When tetragonal HfZr3O8 in I-42m is calculated with optB88-vdW (remark: doubtful: it includes the strain energy of another functional's geometry), the mixing energy relative to HfO2 and ZrO2 in the P42/nmc structure is 1.263 meV per atom.

We ran PET-OMAD-S (machine-learned potential) on HfZrO4 in I41/a and found that its mixing energy relative to HfO2 and ZrO2 in the P42/nmc structure is 0.440 meV per atom.

When tetragonal Hf3ZrO8 in I-42m is calculated with PBE+rVV10L (remark: doubtful: it includes the strain energy of another functional's geometry), the mixing energy relative to HfO2 and ZrO2 in the P42/nmc structure is 0.496 meV per atom.